r2SCAN+rVV10 run on ZnHgSe2 [Pmn2_1], calculated at 300 K finished: third-order anharmonic force in classically sampled thermal configurations as a percent of the harmonic force = 24, percentage contribution of four-phonon processes to the scattering of heat-carrying phonons = 38, percentage of lattice thermal conductivity from wave-like tunnelling = 13
r²SCAN run on zinc metaarsenite [P4_2/mbc], calculated at 300 K finished: third-order anharmonic force in classically sampled thermal configurations as a percent of the harmonic force = 16, percentage contribution of four-phonon processes to the scattering of heat-carrying phonons = 19, percentage of lattice thermal conductivity from wave-like tunnelling = 13
r2SCAN+U run on NiBaTeO6 [P312], calculated at 300 K finished: third-order anharmonic force in classically sampled thermal configurations as a percent of the harmonic force = 13, percentage contribution of four-phonon processes to the scattering of heat-carrying phonons = 5, percentage of lattice thermal conductivity from wave-like tunnelling = 1
r2SCAN+U run on FePO4 [Cmcm], at 600 K finished: third-order anharmonic force in classically sampled thermal configurations as a percent of the harmonic force = 17, percentage contribution of four-phonon processes to the scattering of heat-carrying phonons = 13, percentage of lattice thermal conductivity from wave-like tunnelling = 12
r²SCAN run on pyrite-type zinc dioxide, calculated at 300 K finished: third-order anharmonic force in classically sampled thermal configurations as a percent of the harmonic force = 18, percentage contribution of four-phonon processes to the scattering of heat-carrying phonons = 6, percentage of lattice thermal conductivity from wave-like tunnelling = 3
r²SCAN run on Be2MgN2 [P-3m1], calculated at 600 K finished: third-order anharmonic force in classically sampled thermal configurations as a percent of the harmonic force = 16, percentage contribution of four-phonon processes to the scattering of heat-carrying phonons = 10, percentage of lattice thermal conductivity from wave-like tunnelling = 3
r²SCAN run on MnMg2CaS4 [I4/mmm], calculated at 300 K finished: third-order anharmonic force in classically sampled thermal configurations as a percent of the harmonic force = 19, percentage contribution of four-phonon processes to the scattering of heat-carrying phonons = 25, percentage of lattice thermal conductivity from wave-like tunnelling = 15
r2SCAN+rVV10 run on tin(II) sulfide [P2_12_12_1], calculated at 300 K finished: third-order anharmonic force in classically sampled thermal configurations as a percent of the harmonic force = 22, percentage contribution of four-phonon processes to the scattering of heat-carrying phonons = 7, percentage of lattice thermal conductivity from wave-like tunnelling = 11
r2SCAN+rVV10 run on CaSr3S4 [P4/mmm], calculated at 300 K finished: third-order anharmonic force in classically sampled thermal configurations as a percent of the harmonic force = 17, percentage contribution of four-phonon processes to the scattering of heat-carrying phonons = 8, percentage of lattice thermal conductivity from wave-like tunnelling = 1
r2SCAN+rVV10 run on AlAuTe [C2/m], calculated at 300 K finished: third-order anharmonic force in classically sampled thermal configurations as a percent of the harmonic force = 20, percentage contribution of four-phonon processes to the scattering of heat-carrying phonons = 10, percentage of lattice thermal conductivity from wave-like tunnelling = 1
r²SCAN run on ZrHf2Mg3N6 [C2/m], calculated at 600 K finished: third-order anharmonic force in classically sampled thermal configurations as a percent of the harmonic force = 16, percentage contribution of four-phonon processes to the scattering of heat-carrying phonons = 12, percentage of lattice thermal conductivity from wave-like tunnelling = 11
r²SCAN run on Rb2ZrI6O18 [R-3], calculated at 600 K finished: third-order anharmonic force in classically sampled thermal configurations as a percent of the harmonic force = 23, percentage contribution of four-phonon processes to the scattering of heat-carrying phonons = 22, percentage of lattice thermal conductivity from wave-like tunnelling = 59
r²SCAN run on CsGa3Se2O6F6 [P6_3mc], calculated at 600 K finished: third-order anharmonic force in classically sampled thermal configurations as a percent of the harmonic force = 22, percentage contribution of four-phonon processes to the scattering of heat-carrying phonons = 22, percentage of lattice thermal conductivity from wave-like tunnelling = 33
r²SCAN run on AlZn2AsO6 [C2/c], calculated at 600 K finished: third-order anharmonic force in classically sampled thermal configurations as a percent of the harmonic force = 19, percentage contribution of four-phonon processes to the scattering of heat-carrying phonons = 9, percentage of lattice thermal conductivity from wave-like tunnelling = 12
r²SCAN run on tricalcium uranate [R-3], calculated at 600 K finished: third-order anharmonic force in classically sampled thermal configurations as a percent of the harmonic force = 20, percentage contribution of four-phonon processes to the scattering of heat-carrying phonons = 6, percentage of lattice thermal conductivity from wave-like tunnelling = 18
r2SCAN+U run on Ni3Mg5O8 [R-3m], calculated at 600 K finished: third-order anharmonic force in classically sampled thermal configurations as a percent of the harmonic force = 20, percentage contribution of four-phonon processes to the scattering of heat-carrying phonons = 11
r²SCAN run on NaKO [P4/nmm], calculated at 300 K finished: third-order anharmonic force in classically sampled thermal configurations as a percent of the harmonic force = 22, percentage contribution of four-phonon processes to the scattering of heat-carrying phonons = 28, percentage of lattice thermal conductivity from wave-like tunnelling = 15
r2SCAN+U run on Zn2MnO3 [Cc], at 300 K finished: third-order anharmonic force in classically sampled thermal configurations as a percent of the harmonic force = 22, percentage contribution of four-phonon processes to the scattering of heat-carrying phonons = 15
r²SCAN run on Ba3Al2N4 [C2/c], at 300 K finished: third-order anharmonic force in classically sampled thermal configurations as a percent of the harmonic force = 16, percentage contribution of four-phonon processes to the scattering of heat-carrying phonons = 15, percentage of lattice thermal conductivity from wave-like tunnelling = 19
r²SCAN run on Ca3IrO6 [R-3], at 600 K finished: third-order anharmonic force in classically sampled thermal configurations as a percent of the harmonic force = 23, percentage contribution of four-phonon processes to the scattering of heat-carrying phonons = 6, percentage of lattice thermal conductivity from wave-like tunnelling = 14
r²SCAN run on Ba3Pt2ZrO9 [P63/mmc], at 300 K finished: third-order anharmonic force in classically sampled thermal configurations as a percent of the harmonic force = 14, percentage contribution of four-phonon processes to the scattering of heat-carrying phonons = 12, percentage of lattice thermal conductivity from wave-like tunnelling = 13
r2SCAN+U run on BaCrP2O7 [P-1], at 300 K finished: third-order anharmonic force in classically sampled thermal configurations as a percent of the harmonic force = 13, percentage contribution of four-phonon processes to the scattering of heat-carrying phonons = 17, percentage of lattice thermal conductivity from wave-like tunnelling = 13
r²SCAN run on magnesite (MgCO3) [R-3c], at 600 K finished: third-order anharmonic force in classically sampled thermal configurations as a percent of the harmonic force = 18, percentage contribution of four-phonon processes to the scattering of heat-carrying phonons = 21, percentage of lattice thermal conductivity from wave-like tunnelling = 8
r2SCAN+U run on cubic Ni3B7O13I boracite, calculated at 300 K finished: third-order anharmonic force in classically sampled thermal configurations as a percent of the harmonic force = 10, percentage contribution of four-phonon processes to the scattering of heat-carrying phonons = 7, percentage of lattice thermal conductivity from wave-like tunnelling = 37
r2SCAN+U run on VAlGa2O6 [C2/c], calculated at 600 K finished: third-order anharmonic force in classically sampled thermal configurations as a percent of the harmonic force = 20, percentage contribution of four-phonon processes to the scattering of heat-carrying phonons = 5, percentage of lattice thermal conductivity from wave-like tunnelling = 6
r²SCAN run on BaGe6N8 [Imm2], calculated at 300 K finished: third-order anharmonic force in classically sampled thermal configurations as a percent of the harmonic force = 14, percentage contribution of four-phonon processes to the scattering of heat-carrying phonons = 10, percentage of lattice thermal conductivity from wave-like tunnelling = 3
r²SCAN run on SnMnAg2S4 [Pmn2_1], calculated at 300 K finished: third-order anharmonic force in classically sampled thermal configurations as a percent of the harmonic force = 23, percentage contribution of four-phonon processes to the scattering of heat-carrying phonons = 28, percentage of lattice thermal conductivity from wave-like tunnelling = 12
r2SCAN+U run on HfMn3Ba4O12 [R-3m], calculated at 300 K finished: third-order anharmonic force in classically sampled thermal configurations as a percent of the harmonic force = 14, percentage contribution of four-phonon processes to the scattering of heat-carrying phonons = 7, percentage of lattice thermal conductivity from wave-like tunnelling = 6
r²SCAN run on beta-dibarium titanate, calculated at 300 K finished: third-order anharmonic force in classically sampled thermal configurations as a percent of the harmonic force = 17, percentage contribution of four-phonon processes to the scattering of heat-carrying phonons = 12, percentage of lattice thermal conductivity from wave-like tunnelling = 29
r2SCAN+rVV10 run on MgBa2P2 [Cmc2_1], calculated at 600 K finished: third-order anharmonic force in classically sampled thermal configurations as a percent of the harmonic force = 24, percentage contribution of four-phonon processes to the scattering of heat-carrying phonons = 11, percentage of lattice thermal conductivity from wave-like tunnelling = 11
r2SCAN+rVV10 run on CuIn2PSe2 [I-4m2], at 300 K finished: third-order anharmonic force in classically sampled thermal configurations as a percent of the harmonic force = 21, percentage contribution of four-phonon processes to the scattering of heat-carrying phonons = 24, percentage of lattice thermal conductivity from wave-like tunnelling = 1
r2SCAN+rVV10 run on ottemannite ditin trisulfide, calculated at 300 K finished: third-order anharmonic force in classically sampled thermal configurations as a percent of the harmonic force = 17, percentage contribution of four-phonon processes to the scattering of heat-carrying phonons = 10, percentage of lattice thermal conductivity from wave-like tunnelling = 7